Calculated properties

1. CaIr₄Ge₄ (space group I422): DFT-r2SCAN volume per atom 19 Å^3/atom
2. LiOs2P2 (space group I4/mmm): DFT-r2SCAN volume per atom 15 Å^3/atom